Computed values

formula; space group; system; functional; theoretical lowest direct bandgap [eV]
BaSSe; #63; two-dimensional (2D) nanosheet, 2-layer; HLE17; 1.984
Mg2N3Ta; -; slab model of the (100) surface, thickness ≈ 10 Å, indexed as {11-20} in the underlying hexagonal cell, Ca substituted for the outermost Mg; HISS; 3.041
CdHgSeTe; #26; -; DFT (r2SCAN); 0.268
(0001)-oriented BMg3N3 surface; #176; 11.2 Å thick film; MVS; 2.923